| Crystal | Symmetry | Functional | Electronic density of states near the Fermi level (within about 0.2 eV) [states/eV per atom] | Average Fermi velocity [10⁵ m/s] |
|---|---|---|---|---|
| Li3Cd | Fm-3m | PBE+SOC | 0.434 | 7.841 |